First-principles data

Within PBEsol, B2 rhodium aluminide (space group Pm-3m, #221) is found to have a volume of 13.1 Å3/atom.
LiCu₂SbS₄ (space group I-4, #82) was studied in optB86b-vdW, where its volume equals 20.1 Å3/atom.